Calculated properties

At the WC level, Li$_9$SbAs$_2$ (space group Immm, no. 71) (remark: doubtful: it includes the strain energy of another functional's geometry) shows an energy relative to the composition-weighted average of Li$_3$Sb and Li$_3$As in their Fm$\bar{3}$m forms of 11.18 meV/atom.

At the DFT (r2SCAN) level, a neutral V$_\text{I}$ center in Ca$_2$NI (space group P6$_3$/mmc, no. 194) (supercell size: 32 atoms, reference: pure elements) shows a defect formation energy of 3.46 eV.

According to r2SCAN+D3(BJ)-ATM, ordered Mg$_{0.5}$Cd$_{1.5}$TaPd$_9$ (space group I4mm, no. 107) has a near-Fermi-level density of states (DOS, window half-width ≈ 0.4 eV) of 0.638 states/eV per atom.

At the hybrid DFT (HSE06) level, a (001)-oriented TiTaO$_4$ surface (space group P2/c, no. 13) (film thickness 10.0 Å) shows a theoretical electronic band gap of 1.85 eV.

According to DFT-PBEsol, the (001) surface of CaNiGa4 (space group Pmma) (6.8 Å film) (remark: doubtful) has a near-Fermi-level density of states (DOS, window half-width ≈ 0.2 eV) of 0.661 states/eV per atom.

At the SCAN+rVV10 level, MgPdCuO$_4$ (space group Imma, no. 74) shows a largest on-site spin moment of 0.672 μB.

According to DFT-PBEsol, a Fe$_\text{Ga}$ center in InGaO$_3$ II (1/6 substitution) has a theoretical energy gap between occupied and unoccupied states of 0.508 eV.

At the RS-DDH level, ZnHg$_2$SeTe$_2$ (space group C2, no. 5) (remark: doubtful: the step to a band edge, which was taken from another method's bands, may not hold here) shows a theoretical electronic band gap of 1.79 eV.